Computed values

compound  space group  case  method  result
HfTi4S4Se6  P3m1  -3.6% uniaxial strain along [1-100]  optB88-vdW  electronic density of states near the Fermi level (within about 0.4 eV) 0.324 states/eV per atom
ordered In0.2Ga0.8N  I-4  -  r2SCAN  heat of formation -0.51 eV per atom